Calculated properties

1-dimethylamino-2-propanol adsorbed on bare Cu(111), undissociated, 1.14 molecules/nm² by r2SCAN+rVV10 => E_def(surface) 0.14 eV, adsorbate deformation energy 0.29 eV, adsorbate-surface interaction energy relative to the deformed fragments -1.47 eV, nonlocal correlation contribution to the adsorption energy (dispersion) -0.61 eV
Ru (0001), bare, reaction HfCp(NMe2)3 → Hf(C5H5)(NMe2)2* + NMe2* (HfCp(NMe2)3 = (cyclopentadienyl)tris(dimethylamido)hafnium) at a full inhibitor layer of acetylacetone (enol) (bound by Hacac → C5H7O2* + ½ H2; 2.5 per nm²), surface cell area 1.57 nm², p = 10 Pa by transition-state theory on r2SCAN+rVV10 (remark: not checked against measurements; an unconfirmed saddle; the inhibitors move aside, over an unknown barrier; with estimated vibrations) => log10 of the frequency factor for reaction of the adsorbed molecule in s⁻¹ at 250 °C 8.4, log10 of the rate constant from the adsorbed state in s⁻¹ at 250 °C -15.9
fluorine-passivated Si(100)-2×1 surface with a single F on every dimer atom, surface F atom (bonded to Al of the adsorbate; 0.7 Å below the adsorbate-free surface's top heavy atom) beside reacted AlMe2Cl (split into CH3AlClF (with F from the slab, on F) and CH3 (on Si)), coverage 0.85 × 10¹⁴ cm⁻² by r2SCAN+rVV10 (remark: other products may be lower) => surface–adsorbate F–Al bond length 1.69 Å
gas-phase electron-impact dissociative ionization e + SiI2 → SiI⁺ + I + 2e by B2GP-PLYP-D3(BJ)//ωB97X-D3(BJ) (remark: not checked against measurements) => Eth (thermochemical, 0 K) 9.99 eV
B2H6 on hydroxylated α-quartz SiO2(0001) with 9.7 geminal (Q2) silanols per nm², undissociated, 0.70 molecules/nm² by r2SCAN+rVV10 (remark: this method missed its lab check) => E_ads (negative for stable adsorption) -0.24 eV
InGaZnO4 (P2/m), P on O's site, Ga and Zn ordered in rows, charge 0, spin 1/2, on the O site with 2 Ga and 2 Zn at a mean 2.03 Å, about Cs symmetry, nucleus: O with 1 Ga at 1.84 Å and 2 Zn at 1.95 to 1.98 Å, 2.87 Å from the atom with the most spin, mean of 2 alike by DD-PBE0 on HSE06 geometries (remark: this charge is never the stable one) => a_iso(¹⁷O) -48.9 MHz, oxygen-17 anisotropic hyperfine constant b, defined by A∥ = a + 2b -12.2 MHz, ¹⁷O NQCC 4.69 MHz, site spin magnetisation (Voronoi-cell integration) 0.075 electrons
surface reaction SiF* + H* → HF* + Si* on the Ir(211) surface by optB88-vdW//rev-vdW-DF2 (remark: the same calculation in rev-vdW-DF2 missed its lab check) => Ea relative to separately adsorbed reactants 2.18 eV
the reaction CH2NH2* → CH2* + NH2* on Al-terminated Al3Ti(110) by r2SCAN+rVV10//rev-vdW-DF2 (remark: the same calculation in rev-vdW-DF2 missed its lab check) => ETS − EIS, with the adsorbed reactant as initial state 1.34 eV
Pca2₁ HfO2 with Y on 3.12% and Nb on 3.12% of the cation sites, fully relaxed Hf30YNbO64 supercell, one special quasi-random structure by HSE (remark: not checked against measurements) => a 5.251 Å, b-axis lattice constant 5.039 Å, c-axis length 5.067 Å
gas-phase dissociative electron attachment e⁻ + B(tBu)Cl2 → BCl2⁻ + tBu by ωB97M-V//ωB97X-D3(BJ) (remark: not checked against measurements) => Eth (thermochemical, 0 K) 2.77 eV
amorphous In-Ga-Zn-O (In:Ga:Zn = 5:1:3), In atom (bonded to 6 O; 2.72 Å from the defect) at interstitial H (charge -1; as a hydroxyl; nearest metals Zn at 2.4 Å, Zn at 2.4 Å, In at 2.7 Å, In at 2.7 Å and Ga at 2.7 Å) by LAK on r2SCAN geometries (remark: such values missed their lab check, which had only other elements; a learned potential made the glass; it may ionize in a larger cell; metals trap two of the electrons, and in HSE06 such forms are almost never as stable as charge +1) => ¹¹⁵In quadrupolar coupling constant C_Q 138 MHz
reaction Mo((CH3)3CN)2(N(CH3)2)2* + O* → Mo((CH3)3CN)2(CH3NCH2)(N(CH3)2)* + OH* on Mo(111) by optB88-vdW//rev-vdW-DF2 (remark: this method puts whole depositions too far uphill) => reaction energy for separately adsorbed reactants and products -0.18 eV
zinc-blende SiGe (F-43m), interstitial Si, an ordered alloy, charge +2, atom: Ge with 5 Si at 2.40 to 2.85 Å, 2.9 Å from the defect by HSE06 ΔSCF on r2SCAN geometries (remark: such values missed their lab check; one k-point can split like atoms by about 0.3 eV) => Ge 2p core-level shift relative to the perfect crystal 0.73 eV
additional rhodium atom in the amorphous InGaZnO4 matrix, q = +2 e, averaged over the simulation cells by PBEsol on r2SCAN geometries (remark: not checked against measurements; a learned potential made the glass; charge or spin leaves the guest in some cells; a lower path may be missing) => Em (10 Å, from lowest-energy site) 3.22 eV
the aqueous reaction H2O2 + Ge(OH)4 → H2O + Ge(OH)3(OOH), undissociated molecules at 1 mol/L in pure water, no explicit solvent by LC-ωPBE-D3(BJ)/SMD//B3LYP-D4 (remark: checked against only a few measurements) => Gibbs free energy of reaction at 25 °C 23.5 kJ/mol
pair of neutral B and Y atoms in vacuum, lowest electronic state found, relative to the separated-atom limit by scalar-relativistic MP2 (remark: not checked against measurements) => energy relative to the separated atoms at R = 0.125 Å 9166.0 eV, energy relative to the separated atoms at R = 0.15 Å 6614.9 eV, energy relative to the separated atoms at R = 0.2 Å 3838.3 eV, energy relative to the separated atoms at R = 0.25 Å 2486.9 eV, energy relative to the separated atoms at R = 0.3 Å 1705.1 eV, energy relative to the separated atoms at R = 0.35 Å 1184.7 eV
amorphous In-Ga-Zn oxide (In:Ga:Zn = 4:2:3), O atom (bonded to 1 In, 2 Ga and 1 Zn; 3.46 Å from the defect) at interstitial H (charge -1; as a hydroxyl; nearest metals Zn at 2.5 Å, In at 2.7 Å, In at 2.7 Å, In at 2.9 Å and Ga at 3.1 Å) by r²SCAN (remark: not checked against measurements; a learned potential made the glass; it may ionize in a larger cell; metals trap two of the electrons, and in HSE06 such forms are almost never as stable as charge +1; without the cell's charged background, about 0.2 eV higher per unit of positive charge; with the core hole its sign may differ) => initial-state contribution to the O 1s binding energy shift from the average over O atoms in the defect-free film 0.66 eV, change in the atom's initial-state O 1s binding energy on introducing the defect -0.04 eV
single Na impurity in carbon-doped silicon oxide (SiCOH) with 25% CH2 bridging, q = +1 e, averaged over the simulation cells by r²SCAN (remark: not checked against measurements; the glass is a bond-switching model) => Em (10 Å, from lowest-energy site) 0.69 eV
bare TiN(100) vs. a-SiO2, σ(OH) = 4.1 nm⁻², initial uptake of tricarbonyl(trimethylenemethane)ruthenium after the inhibitor acetylacetone (enol) (100 Pa; a full layer wherever it stays), p_precursor = 10 Pa by transition-state theory on rev-vdW-DF2//r2SCAN+rVV10 (no better than guessing on published processes) (remark: this method missed its lab check on sticking probabilities; first steps on ideal surfaces, not a film's selectivity; one patch of a glass that a learned potential made; the reference surface relaxed to a lower form; the slab has a lower form; this approach missed its lab check on selectivity; uptake on TiN(100) may be too low) => log10 of the uptake rate on TiN(100) over that on SiO2 at 150 °C -35.8
TiBr4* decomposition to TiBr3* + Br* on the Si termination of C49-TiSi2(021) in the a < c < b cell setting by harmonic transition-state theory on rev-vdW-DF2 (remark: this method missed its lab check on barriers; DFT didn't follow the whole path) => decadic logarithm of the forward rate coefficient in s⁻¹ at 200 °C 11.7, decadic logarithm of the forward rate coefficient in s⁻¹ at 300 °C 11.8, decadic logarithm of the forward rate coefficient in s⁻¹ at 400 °C 11.9, log10 of the reactive sticking coefficient at 300 °C -0.6
Ga-doped layered hexagonal Al0.83Sc0.17N (16.7% of cation sites, layers held flat), fully relaxed Al32Sc8Ga8N48 supercell, one special quasi-random structure by r²SCAN (remark: not checked against measurements) => ΔE relative to wurtzite 214.8 meV per formula unit
gaseous SnMe2Br⁺, singlet, cation of: bromodimethyltin by ωB97X-D3(BJ) => ZPE correction 2.003 eV
a free-standing (001) film of 3 cation layers cut from polar orthorhombic (Pca21) ZrO2, polar axis c, 1×2 cell, with 1 × (O²⁻ added on the positive face and O²⁻ taken off on the negative face) per 53 Å² cell by PBEsol on r2SCAN+rVV10 geometries (remark: not checked against measurements; it may have no barrier to the lower form; only metastable) => γ_surf (mean of both faces) 1.76 J/m², relative energy with the bulk monoclinic (P21/c) phase set to zero 1032.3 meV per cation, vacuum level offset ΔE_vac (positive polar face minus negative polar face) 0.63 eV
SiO2 on Si(001) (model 2), O atom (bonded to 2 Si at 1.57 to 1.81 Å with an angle of 158°; 2.2 Å from the defect's centre; 2.1 Å into the amorphous SiO2 from the interface) at interstitial H (charge -1; 3.8 Å into the amorphous SiO2 from the interface) in a stack by HSE06 ΔSCF (remark: atoms' shifts narrowly missed their lab check; one small model of the interface) => EB − ⟨EB⟩ for O 1s (average taken inside the amorphous SiO2 without the defect) -2.61 eV
beta-Si3N4, Ge_Si–V_N complex, N site surrounded by 3 Si atoms averaging 1.74 Å away, m_tot(q = -1) = 0 μB, m_tot(q = -2) = 1 μB, q = -1 not in its ground-state configuration by HSE (remark: from an extrapolated curve; such barriers missed their lab check, and real ones can be far lower) => height of the crossing point above the initial-state minimum in the configuration coordinate diagram, electron capture at q = -1 0.01 eV
OH-covered monoclinic HfO2(-111) (2.3 terminal OH nm⁻², 2.3 bridging OH nm⁻²), band of the torsion of OH bonded to Hf (mixed with the Hf-O stretch of OH bonded to Hf; 4 modes per cell) at the reacting site before the step O-H* + HfI4 → O-HfI3* + HI, slab model with a cell area of 1.3 nm² by rev-vdW-DF2 (remark: not checked against measurements; less sure, as it couples to atoms that were held) => surface-normal component of the infrared intensity per cell 70 km/mol
tetragonal (P42/nmc) ZrO2 with La on 12.5% of the cation sites and compensating vacancies on 3.12% of the O sites, clamped to the polar phase's (111) plane at 0% biaxial strain, in its own lowest orientation, one quasi-random Zr28La4O62 cell by r2SCAN+rVV10 (remark: the tetragonal cell is distorted, and is tetragonal only on average) => average Born effective charge of La 4.24 e, average Born effective charge of Zr 5.39 e, average Born effective charge of O -2.71 e
bare CoSi2(111), ending in a Si-Co-Si trilayer, C atom (in C3H5O; bonded to 3 H and C) of reacted EtCOOH (split into C3H5O (on Co and Si) and OH (on Si)), coverage 0.91 per nm² by r2SCAN+rVV10 (remark: other products may be lower) => bonded C–H distance 1.09 Å, d(C–C) 1.53 Å, z coordinate relative to the highest non-hydrogen atom of the slab without adsorbate 3.4 Å
amorphous In-Zn-O with In:Zn = 1:1, O atom (bonded to 3 In and 1 Zn; 3.45 Å from the defect) at an O vacancy holding one H (charge +1; as H on metal; the missing O was bonded to 4 In; nearest metals In at 2.1 Å, In at 2.2 Å, In at 2.8 Å, Zn at 3.2 Å and In at 3.2 Å) by LAK on r2SCAN geometries (remark: such values missed their lab check; a learned potential made the glass; includes a lasting rearrangement of the glass) => C_Q (e²qQ/h) of ¹⁷O 3.73 MHz
CH3CHO_ads on cobalt (0001) by rev-vdW-DF2 (remark: this method missed its lab check) => adsorption energy (negative values indicate binding) -0.97 eV, formation energy E_f with respect to gaseous CH4, H2O and H2 1.58 eV
wurtzite AlN (P63mc), Ge on Al's site next to a vacancy of Al, in its lowest form at each charge by r²SCAN (remark: not checked against measurements) => Ω_rel for q = -1 with EF at the valence-band maximum 3.8 Å^3, relaxation volume ΔV_rel of the -1 charge state, Fermi energy at the conduction band edge -3.0 Å^3, rate of change of the formation energy with equibiaxial tensile strain in (001), charge -1, Fermi level at the top of the valence band -240 meV/%, dE_f/dε for uniaxial stress ∥ [100] (ε > 0 in tension, q = -1, EF = E_VBM, min. over orientations) -89 meV/%, upper limit over orientations of the formation energy vs. tensile strain slope, uniaxial stress along [100], charge -1, Fermi energy at the valence band edge -84 meV/%
the gas-phase reaction SiCpF3 → SiF3 + Cp by CCSD(T)//PBE0-D3(BJ) (remark: not checked against measurements) => bond dissociation energy at 298 K (as an enthalpy) 346.4 kJ/mol